Simulation summary

* SiO₂/Si(001) stack (structure 3), Si atom (bonded to 4 Si at 2.35 to 2.36 Å; 8.8 Å into the Si from the interface) in a stack: r2SCAN ΔSCF on HSE06 geometries (remark: atoms' shifts narrowly missed their lab check; one small model of the interface; the frozen core made Si's shifts 12% too large in test molecules) core-level Si 2p binding-energy shift (relative to the mean line inside the Si) -0.01 eV